When Y₂Ni₂Al₃Ga [Cm, monoclinic] is calculated with MACE-MPA-0 (machine-learned potential), the B_0 is 81 GPa.

We ran GGA-PBEsol on Ag2PbSnCl6 [R3] and found that its B_0 is 29 GPa.

We ran PET-OMat-S (machine-learned potential) on TaVRuAl [F4̄3m, cubic] and found that its B_0 is 192 GPa.

We ran GGA-PBEsol on Cs₄RhO₄ [I4/m, tetragonal] (remark: not the ground state) and found that its B_0 is 24 GPa.

When TiTaSb [I4/mmm, tetragonal] is calculated with GGA-PBEsol, the B_0 is 139 GPa.

We ran PET-MAD-S 1.6 (machine-learned potential) on NbV3B4 [Cm] and found that its B_0 is 240 GPa.

When Sc₂BiO₂ [I4/mmm, tetragonal] is calculated with GGA-PBEsol, the B_0 is 85 GPa.

We ran GGA-PBEsol on V₂TaNb₂C₅ [C2/m, monoclinic] and found that its B_0 is 305 GPa.

When Y₅ScAsS₅ [P1, triclinic] is calculated with GGA-PBEsol, the B_0 is 99 GPa.

When CuAuAl₂Se₄ [I4̄, tetragonal] is calculated with HSE, the B_0 is 66 GPa.

We ran r²SCAN on TaMoWAl [I4/mmm, tetragonal] and found that its B_0 is 205 GPa.

We ran SevenNet-0 (machine-learned potential) on Sr₄SnP [P4/mmm, tetragonal] and found that its B_0 is 30 GPa.

When Ag₃CuIn₃ [P6₃/mmc, hexagonal] is calculated with GGA-PBEsol, the B_0 is 60 GPa.

We ran PET-MAD-S 1.6+D3(BJ) (machine-learned potential) on Al2BP2As [I-4m2] and found that its B_0 is 97 GPa.

When RbBeF₃ [P2₁2₁2₁, orthorhombic] is calculated with GGA-PBEsol, the B_0 is 20 GPa.

We ran r²SCAN on Sc₃ZrO [Cm, monoclinic] and found that its B_0 is 88 GPa.

When Zr₂Al [Cmcm, orthorhombic] is calculated with r²SCAN, the B_0 is 107 GPa.

When Nb₅Ru₆Pt [Immm, orthorhombic] is calculated with PET-OMAD-S (machine-learned potential), the B_0 is 248 GPa.

When HfV₂WN₂ [P4mm, tetragonal] is calculated with MACE-MPA-0 (machine-learned potential), the B_0 is 273 GPa.

When TiAlCoCu₂ [Cmcm, orthorhombic] is calculated with MACE-MPA-0 (machine-learned potential), the B_0 is 154 GPa.

When In₃Se₂S₂ [Imma, orthorhombic] is calculated with PET-MAD-S 1.6 (machine-learned potential), the B_0 is 57 GPa.

When Au₈In [C2/m, monoclinic] is calculated with PET-MAD-S 1.6 (machine-learned potential), the B_0 is 111 GPa.

We ran SevenNet-l3i5 (machine-learned potential) on ZrCr5MoP4 [Amm2] and found that its B_0 is 176 GPa.

We ran GGA-PBEsol on Cu2InAlSe4 [I-42m] and found that its B_0 is 68 GPa.